Simulation summary

Compound; Space group; Case; Method; Remark; Result
gas-phase ligand-exchange reaction In(CH3)3 + SiF4 → In(CH3)2F + SiF3CH3; -; -; ωB97X-D3(BJ); -; "ΔS‡(298 K, 1 bar) relative to separated reactants on the singlet surface -175.1 J/(mol K); ΔZPE‡ (singlet, relative to separated reactants) 6.5 kJ/mol"
β-Si3N4(0001) with 6.0 NH2 and 6.0 NH per nm²; -; "band of the skeletal bend at Mo bonded to four N (mixed with the skeletal bend at N bonded to two C and Mo; 2 modes per cell) at the reacting site after the step N-H* + Mo(NtBu)2(NMe2)2 → N-Mo(NtBu)2(NMe2)* + HNMe2, 1.5 nm² cell"; r2SCAN+rVV10; "such values missed their lab check in r2SCAN+rVV10; the product may have lower forms; less sure, as it couples to atoms that were held"; "ω_harm (intensity-weighted mean) 336 1/cm; harmonic wavenumber with deuterium substituted for hydrogen 295 1/cm"
protolytic elimination of HF from Pt(NH2)2F4 + NH3 to form Pt(NH2)3F3 in the gas phase; -; -; ωB97X-D3(BJ); -; "d(H–F) of the new bond in the second product 0.93 Å; second-product Mayer bond order for the newly created H–F bond 0.97"
Co50Mo50 (amorphous); -; melt-and-quench model, FM starting guess for the moments; DFT (PBEsol); a learned potential made the glass; "approximate Co contribution to the projected density of states at the Fermi level 63 %; approximate Mo contribution to the projected density of states at the Fermi level 37 %"
amorphous InGaZnO4 generated with a cooling rate of 3 K/ps; -; "O atom (bonded to 2 Ga and 1 Zn; 2.69 Å from the defect) at an O vacancy holding one H (charge -1; as H on metal; the missing O was bonded to 1 In, 1 Ga and 1 Zn; nearest metals Ga at 1.6 Å, In at 1.9 Å, Zn at 1.9 Å, Ga at 3.2 Å and In at 3.5 Å)"; HSE06 on r2SCAN geometries; "such values missed their lab check; a learned potential made the glass; metals trap two of the electrons, and in HSE06 such forms are almost never as stable as charge +1; includes a lasting rearrangement of the glass"; ¹⁷O quadrupole coupling C_Q (eQV_zz/h) 6.00 MHz
hydroxyl-covered monoclinic ZrO2(001) with 7.5 bridged OH groups per nm²; -; "band of the bend of OH bonded to two Zr (the highest in wavenumber of 4 such; 4 modes per cell), supercell cross-section 1.1 nm²"; HSE06-D3(BJ); not checked against measurements; absolute IR intensity A per cell (E-field perpendicular to the surface) 10 km/mol
atomic N adsorbed on Ru(0001) precovered with 1.3 hfac per nm²; -; 1.59 nm² cell, hfac: hexafluoroacetylacetonate; r2SCAN+rVV10//rev-vdW-DF2; "the same calculation in rev-vdW-DF2 missed its lab check on clean surfaces; the clean surface's cell may differ in width"; ΔE_ads relative to the clean surface (positive = weaker adsorption) -0.04 eV
IrO2; P42/mnm; Rh migration by the vacancy mechanism, on Ir's site, paired with a vacancy of Ir; PBEsol on r2SCAN geometries; the same calculation in r2SCAN missed its lab check; extrinsic diffusion activation energy (fixed vacancy concentration) 4.50 eV
germanium (Ge); Fd-3m, no. 227; interstitial palladium atom at a 30° Shockley partial dislocation, Burgers vector 1/6⟨112⟩, line along ⟨110⟩, glide plane (111), core structure: glide set, with its core atoms paired along the line, one defect per 16.1 Å of line; DFT (r2SCAN); -; "Pd nearest-neighbour distance at the dislocation core (q = 0) 2.43 Å; Löwdin Q(Pd), core site, charge state 0 0.37 e; separation between the most favourable binding site and the centre of the dislocation core in charge state 0 1.1 Å; excess Voronoi volume of its most stable site in the clean dislocation core, for charge state 0 4.1 %"
amorphous Ga-Zn mixed oxide with a molar Ga-to-Zn ratio of 1:2; -; O atom (neighbours Ga at 1.82 Å (which has 4 O), Ga at 1.89 Å (4 O), Zn at 2.00 Å (4 O)), no defects, quench #5, broadening = 1 eV, energy calibrated to expt. ZnO peak; r2SCAN with a full core hole; "such values missed their lab check; a learned potential made the glass"; "rising-edge energy at 0.25 Mb in the O K-edge absorption spectrum 532.50 eV; center of mass of the O K-edge XAS spectrum between 528 and 548 eV 538.69 eV; energy of the 1st of 3 peaks in the oxygen K-edge X-ray absorption spectrum 535.8 eV; energy of the 2nd of 3 peaks in the O K-edge XANES 540.6 eV; O K-edge photoabsorption peak location (no. 3 of 3) 544.3 eV"
amorphous Ga2O3; -; "Ga atom (bonded to 4 O; 3.09 Å from the defect) at an O vacancy (charge +2; the missing O was bonded to 3 Ga; nearest metals Ga at 2.3 Å, Ga at 2.3 Å, Ga at 2.5 Å, Ga at 3.1 Å and Ga at 3.1 Å)"; DFT (r2SCAN); "such values missed their lab check; a learned potential made the glass"; "C_Q(⁷¹Ga) 13.0 MHz; η (EFG) 0.35"
nickel monosilicide (NiSi); Pnma, no. 62; pair of off-center substitutional C atoms on Ni sites, MnP prototype, supercell of 96 sites, d = 5.11 Å, d_site = 4.08 Å, no host neighbours in common, both C next to 4 Si and 1 Ni each; RPBE on rescaled r2SCAN geometries; "not checked against measurements; may include binding to the vacancy beside C; the interaction reaches far, so further shells and periodic images may matter"; binding energy of the complex (positive if association is favoured) 0.153 eV
O vacancy holding one H in amorphous In-Sc oxide (In:Sc = 5:1); -; -; HISS; "a learned potential made the glass; not checked against measurements; in r2SCAN it would probably ionise first at some sites"; std. dev. over sites of the lowest single-hop barrier, H from metal to hydroxyl, charge +1 0.30 eV
cluster of 2 rhenium atoms on a silanized, (101)-oriented α-cristobalite SiO2 substrate with 2.4 trimethylsilyloxy and 2.4 OH groups per square nanometre; -; -; r2SCAN+rVV10; "this method missed its lab check; reactions weren't searched for, so a lower one may exist"; energy difference E(surface bonds broken) − E(lowest intact form) -3.95 eV
the aqueous cleavage of the Hf-N bond of Hf(OH)3-NHHf(OH)3 (a cluster model of the oxidised surface of a nitride of Hf) by acid hydrolysis with H3O⁺; -; 3 further explicit waters, etchant at 1 mol/L, hydrolysis; LC-ωPBE-D3(BJ)/SMD//B3LYP-D4; "this method missed its lab check; the change with temperature is unreliable; the vibrations don't confirm a saddle; the metal has fewer neighbors than in many solids, so may react far more easily than its film; the metal may hold too few waters; ωB97M-V's barriers on metals are below measured ones; forms with a further bridge, which can be much lower, were left out"; "log₁₀(k_TST/s⁻¹) per bond (80 °C, [etchant] = 1 M) 4.4; log₁₀(k_TST/s⁻¹) per bond (160 °C, [etchant] = 1 M) 6.1"
amorphous In-Ga-Zn oxide (In:Ga:Zn = 2:3:1); -; "Ga atom (bonded to 4 O; 3.06 Å from the defect) at interstitial H (charge -1; as H on metal; nearest metals Ga at 1.7 Å, Zn at 1.8 Å, Ga at 2.7 Å, Ga at 3.1 Å and In at 3.2 Å)"; DFT (r2SCAN); "such values missed their lab check; a learned potential made the glass; usually not the lowest form at this charge"; "C_Q(⁷¹Ga) 24.4 MHz; η (EFG) 0.35"
aluminum nitride (AlN); -; Sc-for-Al substitution neighboring a Sc-for-Al substitution (Sc(Al)–Sc(Al)), energetically preferred configuration in each charge state; DFT (r2SCAN); not checked against measurements; "V_rel (q = -1, EF = VBM) 16.5 Å^3; ΔV_rel (q = -1, EF = EC) 9.7 Å^3; dΔE_f/dε for (001) in-plane biaxial strain (positive in tension), q = -1, εF = 0 at the VBM -454 meV/%; strain derivative of the defect formation energy for uniaxial stress along [100] (tensile strain positive), charge state -1, EF at the VBM, minimum over defect orientations -170 meV/%; max ∂E_form/∂ε for [100] uniaxial stress, tension positive, maximum taken over orientations, charge state q = -1, εF = VBM -146 meV/%"
Al2O3-covered, arsenic-terminated GaAs(001); -; "Al atom (bonded to 4 O at 1.79 to 1.91 Å and 1 Cl at 2.32 Å; bonded to the added Cl; 2.1 Å into the amorphous Al2O3 from the interface) at an As dangling bond (backed by two Ga) with added Cl (charge 0; 0.5 Å into the GaAs from the interface) in a stack"; PBEsol ΔSCF on HSE06 geometries; "atoms' shifts narrowly missed their lab check; one small model of the interface; the passivant doesn't stay bonded at the defect; the defect has rebonded away from its first site; the frozen core made Al's shifts 12% off in test molecules"; "Al 2p BE shift (reference: mean peak position inside the amorphous Al2O3, defect absent) -0.13 eV; Al 2p core-level shift in the initial-state approximation, relative to the average for atoms inside the amorphous Al2O3 in the absence of the defect 0.18 eV; final-state relaxation component of the aluminum 2p photoemission shift from the average line inside the amorphous Al2O3 before the defect is introduced -0.31 eV"
slab model of the tetragonal Hf0.5Zr0.5O2 (100) surface (P42/nmc, free-standing, 8 cation layers); -; Miller indices referred to a 3.6 × 3.6 × 5.2 Å cell, alternating Hf and Zr planes, 3 HCl adsorbed per 37 Å² cell on each surface; r2SCAN+rVV10; not checked against measurements; "layer-resolved ECoN averaged over both slab faces, cation layer 1 from the surface 6.4; layer-resolved ECoN averaged over both slab faces, cation layer 2 from the surface 7.1; layer-resolved ECoN averaged over both slab faces, cation layer 3 from the surface 6.8; layer-resolved ECoN averaged over both slab faces, cation layer 4 from the surface 6.8"
gas-phase ligand-exchange reaction ZrCl4 + Ga(CH3)3 → Zr(CH3)Cl3 + Ga(CH3)2Cl; -; -; collision-limit rate theory on CCSD(T)//ωB97X-D3(BJ); "not checked against measurements; no saddle was found, and the real rate may be far lower"; "common logarithm of an upper bound on the second-order rate coefficient in cm³ molecule⁻¹ s⁻¹ at 100 °C in the infinite-pressure limit -14.2; common logarithm of an upper bound on the second-order rate coefficient in cm³ molecule⁻¹ s⁻¹ at 200 °C in the infinite-pressure limit -12.9; common logarithm of an upper bound on the second-order rate coefficient in cm³ molecule⁻¹ s⁻¹ at 300 °C in the infinite-pressure limit -12.0; common logarithm of an upper bound on the second-order rate coefficient in cm³ molecule⁻¹ s⁻¹ at 400 °C in the infinite-pressure limit -11.4"
ZnF2(110) with one added ZnF2 unit; -; reaction Zn* + 2 F* + 2 SiBr4(g) → ZnBr2(g) + 2 SiFBr3(g) at the added Zn atom (originally bonded to 5 F), 1.65 nm² cell; HSE06-D3(BJ)//r2SCAN+rVV10; r2SCAN+rVV10 missed its lab check on which materials etch; overall ΔE per removed atom -0.48 eV
amorphous In-Zn mixed oxide with a molar In-to-Zn ratio of 2:1; -; "In atom (bonded to 4 O; 3.04 Å from the defect) at an O vacancy (charge +2; the missing O was bonded to 3 In and 1 Zn; nearest metals In at 2.3 Å, Zn at 2.4 Å, In at 2.7 Å, In at 2.8 Å and In at 3.0 Å)"; DFT (r2SCAN); "such values missed their lab check, which had only other elements; a learned potential made the glass; includes a lasting rearrangement of the glass"; "¹¹⁵In quadrupolar coupling constant C_Q -284 MHz; η (EFG) 0.83"
interstitial O near the interface of Si2N2O on Si(001); -; 3.8 Å into the Si from interface 2, bonded to 2 Si at charge 0; hybrid DFT (HSE06); one site in one model; "total spin magnetisation in charge state 0 0.00 μB; nearest-neighbor distance of the O atom, to Si, charge state 0 1.639 Å; atomic charge of O in the intrinsic atomic orbital basis, charge state 0 -0.91 e"
diffusion of B along the Rh(111)–TaN(0001) coincidence boundary, with N-terminated WC-type TaN; -; 16:13 supercell match, relative rotation 13.9°, with the strain (1.5% and 1.5%) applied to TaN; DFT (r2SCAN); "this method missed its lab check; an idealized interface"; "diffusion barrier of interstitial B along [-101] 1.55 eV; diffusion barrier of interstitial B along [1-21] 1.55 eV"
CH3CH2I(ads) → C2H5(ads) + I(ads) on Ir(111) at a CO precoverage of 7.8 nm⁻²; -; cell cross-section 1.03 nm^2; harmonic transition-state theory on RPBE//rev-vdW-DF2; "the barrier may be too high, as the path starts above the reactants' lowest state; the layer rearranges into a higher form than its reference, and a lower one may exist; any barrier to entering the layer is left out; further bonds break past the saddle"; log10 of the reactive sticking probability at 300 °C, assuming no blocking by the layer -21.3
AlH3(N(CH3)3)* dissociation to AlH3* and N(CH3)3* on a rhodium (111) surface precovered with 9.9 F nm⁻²; -; cell cross-section 1.01 nm^2; harmonic transition-state theory on RPBE//rev-vdW-DF2; "any barrier to entering the layer is left out; may be too fast, as any rise to the separated fragments isn't counted"; log10 of the reactive sticking probability at 300 °C, assuming no blocking by the layer -5.8
MgAl2O4 spinel; Fd-3m; Pd on Mg's site; hybrid DFT (HSE06); -; 300 K emission peak width (FWHM) for capture of a VBM hole by the -1 charge state 0.71 eV
amorphous In-Ga-Zn oxide (In:Ga:Zn = 1:4:1); -; "O atom (bonded to 2 Ga and 1 Zn; 3.65 Å from the defect) at an O vacancy holding one H (charge -1; as H on metal; the missing O was bonded to 3 Ga; nearest metals Ga at 1.5 Å, Ga at 2.1 Å, Ga at 2.4 Å, Ga at 3.7 Å and Ga at 3.8 Å)"; HSE06 on r2SCAN geometries; "such values missed their lab check; a learned potential made the glass; metals trap two of the electrons, and in HSE06 such forms are almost never as stable as charge +1"; ¹⁷O quadrupole coupling C_Q (eQV_zz/h) 4.67 MHz
a single Na adatom on bare TaC(100); -; -; r2SCAN+rVV10; this method missed its lab check on metal adatoms; adsorption energy relative to the free atom (negative = bound) -1.266 eV
non-crystalline Zn2SiO4; -; reaction Zn-O + H2 → Zn-H + H-O of one molecule with one Zn-O bond, 2.01 Å bond (low-product choice), Zn attacked with 5 O neighbours, leaving O with 1 Si and 2 Zn neighbours at 95° and 140° to the bond; PBE0-D3(BJ) on r2SCAN+rVV10 geometries; "a learned potential made the glass; reducing the cations instead may be far more favourable"; "calculated supercell bandgap at the Γ point in the transition state 4.93 eV; calculated supercell band gap at Γ in the product state 4.91 eV"
(-111) facet of monoclinic HfO2 hydroxylated to 2.3 terminal and 2.3 bridging OH sites per nm²; -; "band of the Hf-O stretch of OH bonded to two Hf (mixed with the bend of OH bonded to two Hf; the higher in wavenumber of 2 such; one mode per cell) at the reacting site before the step O-H* + O-Hf(OH)3* → (O)2Hf(OH)2* + H2O (earlier: HfCl4 binds at O-H and loses Cl as HCl, then H2O replaces the grafted group's Cl with OH, releasing HCl (three times)), supercell cross-section 1.3 nm²"; DFT (PBEsol); -; mean length of the bonds involved in the stretch 2.077 Å
the reaction Sc(MeCp)3(g) + SiH4(g) → ScSi(s) + 3 cyclo[C(CH2)CHCHCHCH](g) + 7/2 H2(g); -; -; RPBE//rev-vdW-DF2; this method missed its lab check, putting depositions too far uphill; "reaction energy (electronic) 4.46 eV; ΔG at 200 °C with each gas at 1 bar 1.00 eV; ΔG at 300 °C with each gas at 1 bar 0.40 eV; ΔG at 400 °C with each gas at 1 bar -0.21 eV"